crystal  symmetry  system  theory  remark  result
La5Rh2Bi  Fmmm  Sb substituting for Bi, 1 in 4  PET-MAD-S 1.6+D3(BJ) (machine-learned potential)  doubtful  substitution energy -0.37 eV
CrPt7  Fm-3m  -  HSE03  -  density of states within about 0.4 eV of the Fermi level 1.009 states/eV per atom; spin polarisation near the Fermi level 17.32 %; largest spin moment on one atom 3.641 μB
AuPSe4  P-1  -  HSE06+D3(BJ)  -  calculated widest gap near the Fermi level 1.519 eV; calculated gap between filled and empty levels 1.519 eV
HfRu2Ge  Fm-3m  (110) surface, 8.8 Å film  DFT (r2SCAN)  -  mean distance to the nearest neighbour 2.631 Å; distance between the film's outermost nuclei 6.721 Å; shortest distance between two atoms 2.590 Å
GaAl2As2Sb  Imm2  (010) surface, 6.2 Å film  HSE12s  -  calculated smallest direct gap 1.382 eV
TaPtSe2Te2  P-3m1  substitutional As impurity at the Se site, 1 in 8  hybrid DFT (HSE06)  doubtful: it includes the strain energy of another functional's geometry  substitution energy 0.46 eV
CrGe2F6  P-1  -  BEEF-vdW  -  net magnetic moment 0.44 μB per atom
SnGe11  C222  neutral native Ge interstitial, 24-atom cell  vdW-DF3-opt2  -  density of states within about 0.4 eV of the Fermi level 0.279 states/eV per atom